BiInNa2 in Fm-3m; r2SCAN+rVV10; net magnetic moment 0.00 μB/atom
BiCa6O8 in Fm-3m; DFT-r2SCAN (remark: the magnetic order is undecided); net magnetic moment 0.03 μB/atom
RhSc3B2 in P63/mmc; DFT-r2SCAN; net magnetic moment 0.00 μB/atom
GaMnLiF6 in P321; DFT-HSE06; net magnetic moment 0.19 μB/atom
MoKO2 in R-3m; r2SCAN+U; net magnetic moment 0.00 μB/atom
ScAs3S6 in P-1; r2SCAN+rVV10; net magnetic moment 0.00 μB/atom
In2SiSe5 in C2221; r2SCAN+rVV10; net magnetic moment 0.00 μB/atom
Cu2SrO3 in Cmmm; r2SCAN+U; net magnetic moment 0.00 μB/atom
Co2BaC2 in P4/mbm; DFT-r2SCAN; net magnetic moment 0.00 μB/atom
Ge2S4F in Cmcm; r2SCAN+rVV10; net magnetic moment 0.00 μB/atom
Ni2TcB2 in Pmmm; DFT-r2SCAN; net magnetic moment 0.00 μB/atom
Na2Rb3SiP3 in P21/c; LAK; net magnetic moment 0.00 μB/atom